First-principles data

At the r2SCAN meta-GGA level, Ta2VW6As (space group P4/nmm) shows an atomic volume of 16.1 A^3/atom.